Calculated properties

We ran TASK on monoclinic ZrSn$_{3}$S$_{6}$Te$_{2}$ (Cm, #8) and found that its density of states within about 0.4 eV of the Fermi energy is 0.144 states/eV per atom.
We ran MACE-MPA-0 (machine-learned potential) on hexagonal La$_{3}$CoAl$_{3}$Sn$_{2}$ (P$\bar{6}$2m, #189) and found that its enthalpy of formation is -0.58 eV atom⁻¹.